DFT results

At the r2SCAN+rVV10 level, FeCo (110) on a Nb₃Se₄ (10-10) substrate shows an ideal work of separation of 1.90 J m⁻², a minimum distance across the interface d_min of 2.46 angstrom and a ΔΦ (FeCo relative to Nb₃Se₄) of 1.34 eV.
According to r2SCAN+rVV10, KBr (100) on a BaS (100) substrate has an ideal work of separation of 0.569 J m⁻², a minimum distance across the interface d_min of 3.21 angstrom and an interface dipole potential step ΔV of 0.101 eV.
According to r2SCAN+rVV10, Ni₃S₂ (21-31) on a BaCu₄S₃ (011) substrate (remark: this method failed a lab check: work of separation) has an ideal work of separation of 0.956 J m⁻².
According to r2SCAN+rVV10, HfIr₃ (100) on a CdZnTe₂ (001) [zincblende (100)] substrate (remark: this method failed a lab check: work of separation) has an ideal work of separation of 2.53 J m⁻².
At the r2SCAN+rVV10 level, P42/mnm V8N(100) on Fd-3m Ge(100) (remark: this method failed a lab check: work of separation) shows an ideal work of separation of 3.46 J m⁻².
At the r2SCAN+rVV10 level, PrAlO₃ (11-20) on a Si (110) substrate, fit 2 shows an ideal work of separation of 2.24 J m⁻², a minimum distance across the interface d_min of 1.74 angstrom and an interface dipole potential step ΔV of -2.40 eV.
According to r2SCAN+rVV10, CsICl₂ (11-20) on a Si (100) substrate, fit 3 has an ideal work of separation of 1.26 J m⁻², a minimum distance across the interface d_min of 2.08 angstrom and an interface dipole potential step ΔV of 0.523 eV.
According to r2SCAN+rVV10, SrHBr (001) on a SnO₂ (100) substrate has an ideal work of separation of 0.230 J m⁻², a minimum distance across the interface d_min of 2.87 angstrom and an interface dipole potential step ΔV of -0.314 eV.
At the r2SCAN+rVV10 level, Cu (111) on a GdTaO₄ (010) substrate (remark: this method failed a lab check: work of separation) shows an ideal work of separation of 0.744 J m⁻².
At the r2SCAN+rVV10 level, P4/mmm PdHg(101) on P41212 TeO2(101) (remark: this method failed a lab check: work of separation) shows an ideal work of separation of 0.600 J m⁻².
At the r2SCAN+rVV10 level, YGe₃ (010) on a BeSe (110) substrate (remark: this method failed a lab check: work of separation) shows an ideal work of separation of 0.827 J m⁻².
According to r2SCAN+rVV10, Cu (111) on a CdBr₂ (0001) [4H polytype] substrate (remark: this method failed a lab check: work of separation) has an ideal work of separation of 0.386 J m⁻².
At the r2SCAN+rVV10 level, Rb₂TeCl₆ (111) on a t-HfO₂ (101) substrate shows an ideal work of separation of 0.466 J m⁻², a minimum distance across the interface d_min of 2.76 angstrom and an interface dipole potential step ΔV of -1.43 eV.
According to r2SCAN+rVV10, SiO₂ (001) [P4₁2₁2] on a NaI (100) substrate has an ideal work of separation of 0.0480 J m⁻², a minimum distance across the interface d_min of 2.14 angstrom and an interface dipole potential step ΔV of 0.576 eV.
According to r2SCAN+rVV10, ScAl₃ (100) on a TiN (100) substrate, fit 2 has an ideal work of separation of 2.43 J m⁻², a minimum distance across the interface d_min of 1.97 angstrom and a ΔΦ (ScAl₃ relative to TiN) of 1.74 eV.
According to r2SCAN+rVV10, Ia-3 Tm2O3(110) on F-43m ZnS(110) has an ideal work of separation of 1.49 J m⁻², a minimum distance across the interface d_min of 1.94 angstrom and an interface dipole potential step ΔV of -2.43 eV.
According to r2SCAN+rVV10, F-43m GaSb(110) on Fd-3m Y2Ti2O7(110) has an ideal work of separation of 0.420 J m⁻², a minimum distance across the interface d_min of 1.90 angstrom and an interface dipole potential step ΔV of 1.39 eV.
According to r2SCAN+rVV10, InTe (111) on a Bi₂Te₂Se (0001) substrate (remark: this method failed a lab check: work of separation) has an ideal work of separation of 0.482 J m⁻².
According to r2SCAN+rVV10, SrGd₂O₄ (001) on a Ge (110) substrate, fit 2 has an ideal work of separation of 1.30 J m⁻², a minimum distance across the interface d_min of 1.90 angstrom and an interface dipole potential step ΔV of -1.77 eV.
According to r2SCAN+rVV10, MgGeN₂ (120) on a KCuO₂ (010) substrate, fit 2 has an ideal work of separation of 0.463 J m⁻², a minimum distance across the interface d_min of 2.21 angstrom and an interface dipole potential step ΔV of 2.11 eV.
According to r2SCAN+rVV10, PaAs (100) on a BeTe (100) substrate (remark: this method failed a lab check: work of separation) has an ideal work of separation of 1.57 J m⁻².
According to r2SCAN+rVV10, NaScO₂ (0001) on a Si (110) substrate, fit 3 has an ideal work of separation of 0.545 J m⁻², a minimum distance across the interface d_min of 2.94 angstrom and an interface dipole potential step ΔV of -3.27 eV.
At the r2SCAN+rVV10 level, Fm-3m Fe3Al(111) on Fm-3m Pb(111) shows an ideal work of separation of 1.94 J m⁻², a minimum distance across the interface d_min of 2.69 angstrom and a ΔΦ (Fe₃Al relative to Pb) of 0.112 eV.
According to r2SCAN+rVV10, Ag(111) on BaO(001) (rock salt structure) (remark: this method failed a lab check: a work of adhesion's change between two substrates) has an ideal work of separation of 0.650 J m⁻², a min(W_sep, 2γ_metal) of 0.646 J m⁻² and a contact angle (CA) of 119 °.